{"compound": "quartz (SiO2)", "space_group": "P3_221", "system": "Ge–N defect pair (GeSi–NO), charge 0, C1 symmetry", "method": "RPBE at r2SCAN's lattice", "bond length N-Si (at the defect) [Å]": 1.729}